Simulation summary

When the gas-phase reaction GeH3(NEtMe) → GeH4 + MeN=CHMe is calculated with CCSD(T)//PBE0-D3(BJ) (remark: not checked against measurements), the ΔH^‡(298 K), single step is 314.5 kJ mol⁻¹.

We ran ωB97M-V//ωB97X-D3(BJ) on the gas-phase dissociative electron attachment e⁻ + Si(allyl)Cl3 → SiCl3 + allyl⁻ (remark: not checked against measurements) and found that its thermodynamic energy threshold E_thr at 0 K is 2.88 eV.

When Pca2₁ Hf0.5Zr0.5O2 with La on 6.25% and P on 6.25% of the cation sites (0 GPa, Hf14Zr14La2P2O64 quasirandom supercell, single configuration) is calculated with DFT-LDA (remark: not checked against measurements; the polar phase is strongly distorted; a more distorted form of the stress-free polar phase is lower), the computed energy band gap (counting any defect levels) is 3.64 eV.

When the reaction O-[C6H11]* + MoCl5 → O-MoCl4* + [C6H11]Cl at a full inhibitor layer of 3-hexyne (bound by hexyne + H* → C6H11*; 2.5 per nm²), less one molecule per cell, on amorphous HfO2 with 6.7 OH per nm² (1.19 nm² cell) is calculated with optB88-vdW//r²SCAN+rVV10 (remark: not checked against measurements; one patch of a glass that a learned potential made), the apparent barrier (transition state vs. separated reactants) is 0.04 eV, the activation barrier from the adsorbed state is 1.53 eV, the reaction energy before product desorption, relative to the separated reactants is -1.48 eV and the ΔE_rxn (separated reactants → separated products) is -0.85 eV.